Calculated properties

We ran r2SCAN on the (110) face of Pd5Zn4Al intermetallic (P4/mmm, tetragonal) (6.6 Å slab) and found that its electronic density of states near the Fermi level (within about 0.2 eV) is 0.373 states/eV per atom. We ran r2SCAN+D3(BJ) on a neutral missing scandium atom (v(Sc)) (4-fold site) in scandium iodide (Sc2I3) (C2/m, monoclinic) (30 atoms per supercell) and found that its mean outward displacement of first-shell atoms from the defect site is -0.165 Å and its maximum atomic displacement in the host lattice is 0.294 Å. We ran HSE06 on the (101) face of niobium ruthenium germanide (NbRu3Ge2) (P4/mmm, tetragonal) (11.4 Å slab) and found that its calculated E_gap is 0.0 eV. We ran PBEsol on Ba3Mg4Au4 intermetallic (Immm, orthorhombic) and found that its electronic density of states near the Fermi level (within about 0.4 eV) is 0.549 states/eV per atom. We ran OFR2 on a neutral Hf-on-Nb antisite (site 2 of 2) in HfNb2V3N6 (P3m1) (48-atom cell) and found that its electronic density of states near the Fermi level (within about 0.4 eV) is 0.382 states/eV per atom. We ran r2SCAN on Ta2O5 (tantalum(V) oxide) (Pmmn, orthorhombic) and found that its cell length a is 3.836 Å, its cell parameter along the b axis is 13.01 Å and its lattice parameter c is 3.876 Å. We ran MACE-MPA-0 (machine-learned potential) on Sc3ZrO (Cm) and found that its atomic volume is 19 Å³ per atom. We ran HSE06 on Sb substituting for Se in MgCd3SeTe3 (Amm2) (1 in 4) (remark: doubtful: it includes the strain energy of another functional's geometry) and found that its substitution energy is 2.4 eV. When indium at the tin position (In(Sn)) in C1 Ca1 La2 Sn1 (P2/m, monoclinic) (1 out of 6) is calculated with PBEsol, the electronic density of states near the Fermi level (within about 0.4 eV) is 0.509 states/eV per atom. When the (100) face of Nb2Au intermetallic (P4/nmm, tetragonal) (10.1 Å slab) is calculated with HISS+SOC, the electron work function is 3.8 eV. When titanium copper selenide (Ti6CuSe2) (P-62m, hexagonal) is calculated with HSEsol+SOC, the electronic density of states near the Fermi level (within about 0.4 eV) is 0.422 states/eV per atom. We ran PBEsol+DMFT on sodium manganese tin bromide (Na2MnSnBr6) (R3, rhombohedral) and found that its maximum dynamically screened moment of a d shell in the paramagnetic state is 4.868 Bohr magnetons and its highest instantaneous on-site magnetic moment of the d electrons is 4.881 Bohr magnetons. When chlorine at the fluorine position (Cl(F)) (site 2 of 3) in Au1 F6 Sb1 (P-1, triclinic) (1 out of 24) is calculated with PBEsol (remark: doubtful), the cell length a is 5.481 Å, the cell parameter along the b axis is 5.772 Å and the lattice parameter c is 5.996 Å. When a neutral missing tellurium atom (v(Te)) in B1 Hf2 Te1 (R-3m, rhombohedral) (vs. pure elements, 28 atoms/cell) is calculated with MS-PBEl (remark: doubtful: it includes the strain energy of another functional's geometry), the energy of formation is 2.5 eV. When silicon at the aluminum position (Si(Al)) in Ca4Zn2Al intermetallic (R-3m, rhombohedral) (1 out of 4) is calculated with r2SCAN, the electronic density of states near the Fermi level (within about 0.4 eV) is 0.647 states/eV per atom. When Ge2 Ni6 Si1(10-10) surface (P-62m, hexagonal) (22.2 Å slab) is calculated with HSE12s, the electronic density of states near the Fermi level (within about 0.2 eV) is 0.269 states/eV per atom.